Compound  System  Functional  Remark  Result
bare Mo(110)  reaction InCp → In* + C5H5* (InCp = (cyclopentadienyl)indium) at a full inhibitor layer of butanethiol (bound by BuSH → C4H9S* + ½ H2; 5.9 per nm²), 1.54 nm² cell, gas at 10 Pa  transition-state theory on optB88-vdW//r²SCAN+rVV10  not checked against measurements; a higher saddle may lie on the way; from a constrained structure, not a true saddle; other bonds change too; the inhibitors move aside, over an unknown barrier; the top may be a constrained point on the way into the layer; with estimated vibrations  log10 of the rate constant of the reaction from the adsorbed state in s⁻¹ (250 °C) -13.7
clean W(110)  (tert-butylimido)tris(dimethylamido)tantalum adsorbed on a full inhibitor layer of butanethiol (bound by BuSH → C4H9S* + ½ H2; 6.1 per nm²), 1.48 nm² surface unit cell  optB88-vdW//r²SCAN+rVV10  not checked against measurements  molecular adsorption energy (negative if bound) -0.80 eV
Si(100)-(2×1), with one H on each dimer atom, carrying the product of Mo(PhEt)2 → Mo(PhEt)* + PhEt (with further changes of bonds)  reaction MoH2(PhEt)* + H2 → MoH3(PhEt·H)*, 1.18 nm² surface unit cell  optB88-vdW//r²SCAN+rVV10  not checked against measurements; a lower path may exist; the precursor's own reaction is doubtful  activation barrier (from the adsorbed state) 1.65 eV; transition-state energy (relative to the separated reactants) 1.56 eV
clean (100)-oriented TiN surface  Mo(CO)6 adsorbed on a full inhibitor layer of iodoethane (bound by EtI → C2H5* + I*; 1.7 per nm²), 1.78 nm² surface unit cell  transition-state theory on r²SCAN+rVV10  not checked against measurements; its electronic state is in doubt; with estimated vibrations  Arrhenius activation energy of molecular desorption (250 °C) 1.40 eV; log10 of the prefactor of molecular desorption in s⁻¹ (250 °C) 18.9; log10 of the rate constant of molecular desorption in s⁻¹ (150 °C) 2.2; log10 of the rate constant of molecular desorption in s⁻¹ (250 °C) 5.4; log10 of the rate constant of molecular desorption in s⁻¹ (350 °C) 7.6
aminated (001) surface of monoclinic HfO₂ with bridging NH₂ and OH densities of 3.8 and 3.8 nm⁻², respectively  reaction N-H* + Hf(NMe2)4 → N-Hf(NMe2)3* + HNMe2 (Hf(NMe2)4 = tetrakis(dimethylamido)hafnium), 1.06 nm² surface unit cell  r²SCAN+rVV10  the slab has a lower form  Bader charge of the reacting H atom at the transition state 0.47 e; Bader charge of the reacting Hf atom at the transition state 2.50 e
amorphous SiO₂ surface of 4.1 OH/nm² carrying the O-WCl₄* product of the WCl₅ step O-H* + WCl₅ → O-WCl₄* + HCl  reaction WCl4* + H2 → WHCl3* + HCl, 1.45 nm² periodic slab, gas held at 10 Pa  transition-state theory on optB88-vdW//r²SCAN+rVV10  not checked against measurements; one patch of a glass that a learned potential made; the precursor's own reaction is doubtful; the saddle may be that of another motion; the slab has a lower form  Arrhenius activation energy of the reaction from the adsorbed state (250 °C) 0.96 eV; log10 of the rate constant of the reaction from the adsorbed state in s⁻¹ (250 °C) 2.2; log10 of the reverse rate constant in s⁻¹ (250 °C) 13.0; log10 of the reaction probability per collision (250 °C) -12.5
amorphous Al₂O₃ with 7.2 OH/nm²  reaction GeCl4 → GeCl3* + Cl* (with one of the surface's OH pulled off it and onto the Ge, so that the unit has no bond to the surface), 1.11 nm² periodic slab, gas held at 10 Pa  transition-state theory on HSE06-D3(BJ)//r²SCAN+rVV10  r2SCAN+rVV10 missed its lab check on sticking probabilities; a lower path may exist; a product has no bond to the surface, and might desorb; includes a surface proton's move; one patch of a glass that a learned potential made; the product can fall back, so it assumes a further step that takes 1 s; the saddle may be that of another motion; the slab has a lower form; with estimated vibrations  log10 of the net rate per site in s⁻¹, ignoring competing reactions (150 °C) -0.2; log10 of the net rate per site in s⁻¹, ignoring competing reactions (250 °C) -2.4; log10 of the net rate per site in s⁻¹, ignoring competing reactions (350 °C) -4.2; log10 of the net rate per site in s⁻¹, ignoring competing reactions (450 °C) -5.5
clean Cu(100)  MoCl5 adsorbed on a full inhibitor layer of (dimethylamino)trimethylsilane (bound by SiMe3(NMe2) → SiC5H14N* + ½ H2; 2.0 per nm²), 1.01 nm² periodic slab, gas held at 10 Pa  transition-state theory on optB88-vdW//r²SCAN+rVV10  not checked against measurements; the adsorbed precursor is ionized, so this holds only at about one per cell; with estimated vibrations  log10 of the equilibrium fractional coverage by the intact molecule, ignoring reactions (400 °C) -1.2
bare Co(0001)  reaction HfCl4 → HfCl3* + Cl* at a full inhibitor layer of trimethoxy(propyl)silane (bound by Si(nPr)(OMe)3 → SiC6H15O3* + ½ H2; 1.4 per nm²), 1.47 nm² cell, gas at 10 Pa  transition-state theory on optB88-vdW//r²SCAN+rVV10  not checked against measurements; a higher saddle may lie on the way; no saddle was found; the products lie above the transition state; with estimated vibrations  log10 of the forward rate per site in s⁻¹, ignoring the reverse reaction (250 °C) 3.4
clean Ru(0001)  reaction Cu(hfac)2 → Cu(hfac)* + hfac* (Cu(hfac)2 = bis(hexafluoroacetylacetonato)copper) at a full inhibitor layer of aniline (bound by aniline → C6H6N* + ½ H2; 1.9 per nm²), 1.57 nm² periodic slab, gas held at 10 Pa  transition-state theory on rev-vdW-DF2//r²SCAN+rVV10  not checked against measurements; from a constrained structure, not a true saddle; with estimated vibrations  log10 of the net rate per site in s⁻¹, ignoring competing reactions (150 °C) 4.1; log10 of the net rate per site in s⁻¹, ignoring competing reactions (250 °C) 4.0; log10 of the net rate per site in s⁻¹, ignoring competing reactions (350 °C) 4.0
model ruthenium native oxide, disordered RuO₂ on Ru(0001), OH density 3.8 per nm²  reaction O-H* + Mo(NtBu)2(NMe2)2 → O-Mo(NtBu)(NHtBu)(NMe2)2* (Mo(NtBu)2(NMe2)2 = bis(tert-butylimido)bis(dimethylamido)molybdenum), 1.57 nm² surface unit cell  optB88-vdW//r²SCAN+rVV10  r2SCAN+rVV10 missed its lab check on barriers; a structure isn't fully relaxed; its electronic state is in doubt; one patch of a glass that a learned potential made  transition-state energy (relative to the separated reactants) -2.26 eV
β-Si₃N₄(0001) surface with 6.0 Cl atoms and 6.0 NH groups per nm²  reaction Ru(dmbd)(CO)3 → Ru(dmbd)(CO)2* + CO (Ru(dmbd)(CO)3 = tricarbonyl(2,3-dimethylbutadiene)ruthenium), 1.50 nm² periodic slab, gas held at 10 Pa  transition-state theory on r²SCAN+rVV10  this method missed its lab check on sticking probabilities  Arrhenius activation energy of the reaction from the adsorbed state (250 °C) 1.66 eV; log10 of the prefactor of the reaction from the adsorbed state in s⁻¹ (250 °C) 13.6; log10 of the rate constant of the reaction from the adsorbed state in s⁻¹ (250 °C) -2.3; log10 of the reverse rate constant in s⁻¹ (250 °C) 10.9; log10 of the reaction probability per collision (250 °C) -16.6
hexagonal La₂O₃(0001) surface with a hydroxyl density of 10.0 OH/nm²  reaction MoO2Cl2 → MoO2Cl* + Cl* at a full inhibitor layer of aniline (bound by aniline + OH* → C6H6N* + H2O; 3.3 per nm²), less one molecule per cell,, 1.20 nm² surface unit cell  optB88-vdW//r²SCAN+rVV10  not checked against measurements; the slab has a lower form; the surface has many forms, and lower ones may exist  reaction energy (from the separated reactants to the adsorbed products) -1.55 eV
clean C54-TiSi₂(001)  reaction [C2H3O2]* + Hf(NMe2)4 → NMe2* + [C2H3O2]Hf(NMe2)3* (Hf(NMe2)4 = tetrakis(dimethylamido)hafnium) at a full inhibitor layer of acetic acid (bound by AcOH → C2H3O2* + H*; 3.2 per nm²), 1.57 nm² periodic slab, gas held at 10 Pa  transition-state theory on rev-vdW-DF2//r²SCAN+rVV10  not checked against measurements; from a constrained structure, not a true saddle; the product can fall back, so it assumes a further step that takes 1 s; the slab has a lower form; with estimated vibrations  log10 of the net rate per site in s⁻¹, ignoring competing reactions (150 °C) -17.3; log10 of the net rate per site in s⁻¹, ignoring competing reactions (250 °C) -17.8; log10 of the net rate per site in s⁻¹, ignoring competing reactions (350 °C) -18.2
a-WO₃ surface (4.1 OH nm⁻²) representing the native oxide of tungsten  reaction [C4H9O3P]H* + HfCl4 → [C4H9O3P]HfCl3* + HCl at a full inhibitor layer of butylphosphonic acid (bound by BuPO3H2 + OH* → PC4H10O3* + H2O; 1.4 per nm²), 1.46 nm² periodic slab, gas held at 10 Pa  transition-state theory on r²SCAN+rVV10  not checked against measurements; an unconfirmed saddle; one patch of a glass that a learned potential made; with estimated vibrations  log10 of the net rate per site in s⁻¹, ignoring competing reactions (150 °C) 4.2; log10 of the net rate per site in s⁻¹, ignoring competing reactions (250 °C) 4.1; log10 of the net rate per site in s⁻¹, ignoring competing reactions (350 °C) 4.1
a-MoO₃ surface (4.1 OH nm⁻²) representing the native oxide of molybdenum  reaction Ru(tmm)(CO)3 → Ru(tmm)(CO)2* + CO (Ru(tmm)(CO)3 = tricarbonyl(trimethylenemethane)ruthenium) at a full inhibitor layer of pyridine (bound by pyridine → C5H4N* + H*; 2.0 per nm²), 1.46 nm² periodic slab, gas held at 10 Pa  transition-state theory on HSE06-D3(BJ)//r²SCAN+rVV10  not checked against measurements; a structure isn't fully relaxed; its electronic state is in doubt; one patch of a glass that a learned potential made; with estimated vibrations  log10 of the net rate per site in s⁻¹, ignoring competing reactions (150 °C) -11.1; log10 of the net rate per site in s⁻¹, ignoring competing reactions (250 °C) -8.9; log10 of the net rate per site in s⁻¹, ignoring competing reactions (350 °C) -7.4
bare cubic TaN(100), distorted  reaction Ta(NMe2)5 → Ta(NMe2)4* + NMe2* (Ta(NMe2)5 = pentakis(dimethylamido)tantalum), 1.54 nm² cell  rev-vdW-DF2//r²SCAN+rVV10  r2SCAN+rVV10 missed its lab check on barriers; a higher saddle may lie on the way; a structure isn't fully relaxed; its electronic state is in doubt; the adsorbed molecule has a nearly broken bond; the ideal slab's distortion is peculiar to this cell; the saddle covers only part of the step; the saddle may be that of another motion  activation barrier (from the adsorbed state) 0.13 eV